We ran r²SCAN+rVV10 on CuTeBr (P21/c) and found that its number of electrons in occupied 3d states per Cu atom is 9.6, its occupied Cu 3d band centre relative to the VBM is -2.51 eV, its number of electrons in occupied 5s states per Te atom is 1.9, its occupied Te 5s band centre relative to the VBM is -11.26 eV, its number of electrons in occupied 5p states per Te atom is 4.1 and its occupied Te 5p band centre relative to the VBM is -2.97 eV.